La2Pd4PtSn3 in P-4m2, tetragonal was studied in r2SCAN, where its formation energy equals -0.81 eV per atom.
Sc3AgGa2 in P4/mmm, tetragonal was studied in r2SCAN, where its intensity reflection coefficient at 450 nm equals 50 %, its intensity reflection coefficient at 550 nm equals 56 %, its intensity reflection coefficient at 633 nm equals 59 % and its intensity reflection coefficient at 650 nm equals 59 %.
MnNiRhAl in F-43m was studied in r2SCAN, where its L* equals 75, its a* (CIELAB colour) equals 2, its b* (CIELAB color) equals 8 and its CIELAB chroma C* equals 9.
Sr2YMn2O7 in P21/m, monoclinic was studied in r2SCAN+U, where its volume equals 12.2 Å³/atom.
Sc5SiSe5 in C2/m, monoclinic was studied in r2SCAN, where its real dielectric function ε1(633 nm) equals 7.6 and its imaginary part of the dielectric function at 633 nm equals 7.1.
Zr2CrAl3 in P63/mmc, hexagonal was studied in r2SCAN (remark: metallic, and in good metals electrons carry most of the heat), where its bulk modulus divided by modulus of rigidity equals 1.29, its longitudinal wave velocity equals 6.91 km/s, its shear sound velocity equals 4.26 km/s, its average sound speed v_avg equals 4.70 km/s, its θ_Debye equals 537 K and its minimum phonon thermal conductivity equals 1.3 W/(m·K).
MgPt2Zn2Ga2 in R-3m, rhombohedral was studied in r2SCAN (remark: metallic, and in good metals electrons carry most of the heat), where its electronic thermal conductivity LσT at 300 K (Wiedemann–Franz) equals 85 W/(m·K), its bulk modulus divided by modulus of rigidity equals 3.10, its longitudinal wave velocity equals 4.20 km/s, its shear sound velocity equals 1.99 km/s, its average sound speed v_avg equals 2.24 km/s, its θ_Debye equals 266 K and its minimum phonon thermal conductivity equals 0.72 W/(m·K).
Within r2SCAN+rVV10, Cs6H5I in C2/m, monoclinic is found to have a Cs 5p orbital occupancy per atom of 6.0, an occupied Cs 5p band center relative to the valence band maximum of -8.29 eV, a H 1s orbital occupancy per atom of 1.6, an occupied H 1s band center relative to the valence band maximum of -0.35 eV, an I 5p orbital occupancy per atom of 5.7 and an occupied I 5p band center relative to the valence band maximum of -2.02 eV.
La6MgAl5 in Cmmm, orthorhombic was studied in r2SCAN, where its plasma energy ħω_p equals 2.45 eV, its Fermi velocity vF (rms) equals 3.60 ×10⁵ m/s, its bulk resistivity × electron mean free path equals 33.1 ×10⁻¹⁶ Ω m², its ħω_p,min equals 2.31 eV, its largest intraband plasma frequency equals 2.58 eV and its resistivity × MFP along the best axis equals 31.4 ×10⁻¹⁶ Ω m².
divanadium pentoxide in P21/c, monoclinic was studied in r2SCAN+rVV10, where its elastic modulus c11 equals 102 GPa, its elastic modulus c12 equals 7.6 GPa, its elastic modulus c13 equals 8.9 GPa, its elastic modulus c22 equals 62.5 GPa, its elastic modulus c23 equals 19.1 GPa and its elastic modulus c33 equals 71.4 GPa.
CsPaTe2Cl in P21/m, monoclinic was studied in r2SCAN+rVV10, where its average Bader volume of Cs equals 39.7 Å3, its average Bader volume of Pa equals 23.0 Å3, its average Bader volume of Te equals 49.4 Å3 and its average Bader volume of Cl equals 33.5 Å3.
Within r2SCAN, LaCo4Sn6 in I-42m, tetragonal is found to have a resistivity–mean free path product along the worst axis of 40.2 ×10⁻¹⁶ Ω m² and a transport spin polarisation of 57 %.